{"formula": "Zn2Lu2AlGaSe2Te6", "sg": "P1, no. 1", "xc": "HSE12", "remark": "doubtful: it includes the strain energy of another functional's geometry", "enthalpy of mixing ΔH_mix from the P1 end members ZnLuAlSeTe3 and ZnLuGaSeTe3 [meV atom⁻¹]": -0.005}
{"formula": "CoCl3", "case": "neutral chlorine vacancy defect (Vac_Cl) in a sheet, cell size N_atoms = 32", "xc": "r2SCAN+rVV10", "remark": "doubtful: the cell isn't fully relaxed", "work function Φ [eV]": 7.2}
{"formula": "La2Sc4Ge3O2", "sg": "I4/mmm, no. 139", "xc": "PBEsol", "density of electronic states g(E) within roughly 0.4 eV on either side of the Fermi level [states/eV per atom]": 0.577, "G_Hill [GPa]": 54.05, "Young's modulus (Voigt–Reuss–Hill average) [GPa]": 134.3, "elastic tensor component C11 [GPa]": 176.1, "elastic tensor component C12 [GPa]": 79.44, "elastic tensor component C13 [GPa]": 35.64}
{"formula": "Co4Ni", "sg": "I4/m, no. 87", "xc": "PBEsol", "polycrystalline transverse sound velocity [km s⁻¹]": 3.521, "θ_D from the mean sound velocity [K]": 535.9}